According to TASK, rhombohedral GaAlO3 (space group R3m) (+1.6% (11-20) biaxial strain) has a directional harmonic mean hole mass ⟨1/m_h*⟩⁻¹ of 0.933 m₀.
At the GFN1-xTB (tight binding) level, trigonal W4S7Te (space group P3m1) (+3% [11-20] uniaxial strain) (remark: doubtful) shows a directional harmonic mean hole mass ⟨1/m_h*⟩⁻¹ of 0.686 m₀.
According to LDA, monoclinic PtAs2 (space group C2/c) (remark: doubtful) has a directional harmonic mean hole mass ⟨1/m_h*⟩⁻¹ of 0.925 m₀.
According to PBEsol, Ga4Al2P5Sb (space group Cm) (-0.8% biaxial strain in the (010) plane) has a directional harmonic mean hole mass ⟨1/m_h*⟩⁻¹ of 0.204 m₀, an E_strain of 1.550 meV atom⁻¹ and a mean in-plane stress σ_∥ (positive = tensile) of -1.349 GPa.
At the SCAN level, monoclinic Ge6SeTe5 (space group Cm) (+2% (001) biaxial strain) (remark: doubtful) shows a directional harmonic mean hole mass ⟨1/m_h*⟩⁻¹ of 0.183 m₀.
According to revPBE, orthorhombic PbGeSSe (space group Pmc21) has a directional harmonic mean hole mass ⟨1/m_h*⟩⁻¹ of 0.802 m₀.
At the GLLB-SC level, tetragonal CaO2 (space group I4/mmm) shows a directional harmonic mean hole mass ⟨1/m_h*⟩⁻¹ of 2.661 m₀.
According to WC, cotunnite-type SrH2 (space group Pnma) (biaxially strained by -3.6% in the (001) plane, cell otherwise fixed) has a directional harmonic mean hole mass ⟨1/m_h*⟩⁻¹ of 1.797 m₀, an E_strain of 11.68 meV atom⁻¹ and a mean in-plane stress σ_∥ (positive = tensile) of -3.935 GPa.
According to LDA, NaScF4 (space group P-6) (+1% biaxial strain in the (11-20) plane) (remark: doubtful) has a directional harmonic mean hole mass ⟨1/m_h*⟩⁻¹ of 5.957 m₀.
At the r2SCAN level, tetragonal Rb3K3Ag2O2 (space group P-4m2) (remark: doubtful) shows a directional harmonic mean hole mass ⟨1/m_h*⟩⁻¹ of 1.336 m₀.
According to PBE+D3(BJ), monoclinic HfPtS4 (space group P2/m) (+3% [100] uniaxial strain) has a directional harmonic mean hole mass ⟨1/m_h*⟩⁻¹ of 0.630 m₀, an E_strain of 1.671 meV atom⁻¹ and a tension-positive uniaxial stress of 0.960 GPa.
According to PBE, orthorhombic Pb2TiSnO6 (space group Pmm2) (biaxially strained by +1.5% in the (100) plane, cell otherwise fixed) (remark: doubtful) has a directional harmonic mean hole mass ⟨1/m_h*⟩⁻¹ of 0.683 m₀.
According to PBE+D3(BJ), CdAl2Te4 (space group I-4) (at 4 GPa) has a directional harmonic mean hole mass ⟨1/m_h*⟩⁻¹ of 0.257 m₀.
At the r2SCAN+rVV10 level, tetragonal MgSn3Cd2O6 (space group P4mm) (under 3 GPa pressure) (remark: doubtful: the gap is so narrow that the bands may be inverted) shows a directional harmonic mean hole mass ⟨1/m_h*⟩⁻¹ of 0.695 m₀.
According to PBEsol, rhombohedral InGaO3 (space group R3c) has a directional harmonic mean hole mass ⟨1/m_h*⟩⁻¹ of 1.524 m₀.
According to PBE, Cs4WSeO6 (space group P3) has a directional harmonic mean hole mass ⟨1/m_h*⟩⁻¹ of 1.866 m₀.
At the PBE level, trigonal In3AlGa2N6 (space group P31m) shows a directional harmonic mean hole mass ⟨1/m_h*⟩⁻¹ of 0.285 m₀.
At the PBE level, a sheet of Bi2Te3 (remark: doubtful) shows a directional harmonic mean hole mass ⟨1/m_h*⟩⁻¹ of 0.681 m₀.
According to PBEsol+U, Ba2TiMnO6 (space group Fm-3m) (remark: not the ground state; doubtful) has a directional harmonic mean hole mass ⟨1/m_h*⟩⁻¹ of 1.052 m₀.
According to PBE, trigonal InGaN2 (space group P3m1) (remark: doubtful: the gap is so narrow that the bands may be inverted) has a directional harmonic mean hole mass ⟨1/m_h*⟩⁻¹ of 0.095 m₀.
At the PBEsol level, tetragonal CsNaSn2Cl6 (space group P4/mmm) shows a directional harmonic mean hole mass ⟨1/m_h*⟩⁻¹ of 0.062 m₀.
At the WC level, trigonal Mg3O2S (space group P-3m1) shows a directional harmonic mean hole mass ⟨1/m_h*⟩⁻¹ of 0.483 m₀, a Voigt–Reuss–Hill shear modulus of 78.62 GPa, an aggregate Young's modulus Y (VRH) of 192.3 GPa, a C11 of 221.0 GPa and a C12 of 72.32 GPa.
At the PBEsol level, CdZnSc4O8 (space group F-43m) (+1.5% shear strain between [110] and [001]) shows a directional harmonic mean hole mass ⟨1/m_h*⟩⁻¹ of 0.912 m₀, an E_strain of 0.670 meV atom⁻¹ and a shear component of the stress tensor of 1.189 GPa.
According to WC, CsAlO2 (space group Fd-3m) (remark: doubtful) has a directional harmonic mean hole mass ⟨1/m_h*⟩⁻¹ of 1.671 m₀.
At the GFN1-xTB (tight binding) level, monoclinic Mo4Se7S (space group Cm) (remark: doubtful: it relaxed to a cell whose proportions differ from the given one's by over 8%) shows a directional harmonic mean hole mass ⟨1/m_h*⟩⁻¹ of 1.276 m₀.
At the optB88-vdW level, rock salt CaS (+0.75% (001) biaxial strain) shows a directional harmonic mean hole mass ⟨1/m_h*⟩⁻¹ of 0.506 m₀, an E_strain of 1.060 meV atom⁻¹ and a mean in-plane stress σ_∥ (positive = tensile) of 1.098 GPa.
At the PBE level, orthorhombic LaGaO3 (space group Imma) (-1.5% [001] uniaxial strain) shows a directional harmonic mean hole mass ⟨1/m_h*⟩⁻¹ of 1.488 m₀, an E_strain of 2.159 meV atom⁻¹ and a tension-positive uniaxial stress of -3.627 GPa.
At the PBE level, trigonal KTlBr2 (space group P-3m1) shows a directional harmonic mean hole mass ⟨1/m_h*⟩⁻¹ of 1.196 m₀, a Voigt–Reuss–Hill shear modulus of 6.50 GPa, an aggregate Young's modulus Y (VRH) of 16.97 GPa, a C11 of 19.83 GPa and a C12 of 10.88 GPa.
At the PBEsol level, rhombohedral Cd3Zn4S4Se3 (space group R3m) shows a directional harmonic mean hole mass ⟨1/m_h*⟩⁻¹ of 0.380 m₀.
At the GFN1-xTB (tight binding) level, rhombohedral GaB3N2P2 (space group R3m) shows a directional harmonic mean hole mass ⟨1/m_h*⟩⁻¹ of 0.345 m₀.
At the PBEsol level, trigonal MgZnSSe (space group P3m1) shows a directional harmonic mean hole mass ⟨1/m_h*⟩⁻¹ of 0.395 m₀.
According to PBE+D3(BJ), trigonal WMoS3Se (space group P3m1) (+2% (0001) biaxial strain) has a directional harmonic mean hole mass ⟨1/m_h*⟩⁻¹ of 0.647 m₀, an E_strain of 11.85 meV atom⁻¹ and a mean in-plane stress σ_∥ (positive = tensile) of 5.121 GPa.